Computed values

rhombohedral BaTiO3 (space group R3m), Li on Ti's site; r²SCAN (remark: this charge state isn't settled); Q_Bader(Li), q = 0 0.89 e; Q_Bader(Li), q = -3 0.91 e
luzonite-type Ga₃AlAs₄, point defect Li_Al, chemically ordered alloy; r²SCAN; Q_Bader(Li), q = -2 0.84 e